KO3At (R3c) was studied in r²SCAN+D4, where its computed band gap equals 2.19 eV.
IrSnSe (P21/c) was studied in HSE06, where its computed band gap equals 0.99 eV.